compound  symmetry  case  method  remark  result
reaction [Cu(H2O)4]⁺ + CO3²⁻ ⇌ [Cu(CO3)(H2O)]⁻ + 3 H2O in aqueous solution  -  ligand, in any protonation state: carbonate  r2SCAN-D4/SMD//B3LYP-D4 with 12 explicit outer waters  the same calculation in ωB97M-V/SMD missed its lab check; the method's mean absolute error on like measurements is 1.9 log units  log K for binding at 25 °C 7.1
gaseous CF3CHCHC(CF3)O  -  -  PBE0-D3(BJ)  -  molecular dipole 0.74 D; HOMO level -8.87 eV; computed frontier orbital energy gap 5.60 eV; zero-point energy (ZPE) 190.5 kJ mol⁻¹; standard molar entropy at 298 K 436 J/(mol K)
Hf0.5Zr0.5O2 (polar orthorhombic Pca2₁) doped with Nd on 18.8% of the cation sublattice and charge-balanced by vacancies on 4.69% of O sites  -  stress-free, one quasi-random Hf13Zr13Nd6O61 cell, single domain, axis 1 the long one and 3 along the polarization as counted from fluorite  r2SCAN meta-GGA  not checked against measurements; the polar phase is strongly distorted  piezoelectric tensor component d33 0.1 pm/V; piezoelectric tensor component d31 0.2 pm/V; piezoelectric tensor component d32 -1.7 pm/V; piezoelectric tensor component d15 2.4 pm/V; piezoelectric tensor component d24 8.1 pm/V; d33,f of a substrate-clamped film along the c axis -0.42 pm/V
the reaction Ru(tmm)(CO)3* + O* → Ru(tmm)(CO)2* + CO2* on Ru(0001) precovered with 5.0 O per nm²  -  1.59 nm² cell, tmm: trimethylenemethane  rev-vdW-DF2  this method missed its lab check on clean surfaces' barriers; the clean surface's cell may differ in width; the clean surface's value is doubtful  coverage-induced shift of the transition-state energy from its clean-surface value, both relative to the gas phase 1.20 eV
gas-phase dipolar dissociation e⁻ + AlCl → Al⁺ + Cl⁻ + e⁻  -  -  B2GP-PLYP-D3(BJ)//ωB97X-D3(BJ)  not checked against measurements  0 K thermochemical threshold energy 7.52 eV
gas-phase DEA channel AsH(OH) + e⁻ → AsH⁻ + OH  -  -  ωB97M-V//ωB97X-D3(BJ)  not checked against measurements  0 K thermochemical threshold energy 2.22 eV
palladium silicide (Pd2Si)  P-62m, hexagonal  diffusion of interstitial nitrogen, in the slowest direction, within the (001) plane  RPBE + harmonic transition-state theory on rescaled r2SCAN geometries and vibrations  not checked against measurements; one saddle of the network is mostly a move of host atoms, with an assumed prefactor  common logarithm of the diffusion constant in m² s⁻¹ at 100 °C -28.8; common logarithm of the diffusion constant in m² s⁻¹ at 400 °C -19.1; common logarithm of the diffusion constant in m² s⁻¹ at 800 °C -14.5; Arrhenius activation energy E_a of diffusion at 400 °C 1.62 eV; common logarithm of the diffusion frequency factor D₀ in m²/s at 400 °C -6.9
F interstitial in 2:1:2 (In:Ga:Zn) amorphous In-Ga-Zn oxide  -  at a site where it rests at charge -1 as a fluoride ion, with F bonded to Zn at 1.91 Å, Zn at 2.21 Å, In at 2.40 Å, Fermi level at the conduction band minimum, against ½F2  r2SCAN meta-GGA  a learned potential made the glass; not checked against measurements; one site in one model  E_f (q = -1) -3.03 eV